Calculated properties

- CoNiTi₂O₆ (R3, #146), uniaxially strained by +3.6% along [0001], zero transverse strain: PBEsol (remark: not the ground state) largest local spin magnetic moment μ_spin 2.410 Bohr magnetons, strain-induced change in total energy 10.39 meV per atom, uniaxial stress (tension positive) 9.158 GPa
- Tl₂MnGaF₇ (Imma, #74): r²SCAN largest local spin magnetic moment μ_spin 4.630 Bohr magnetons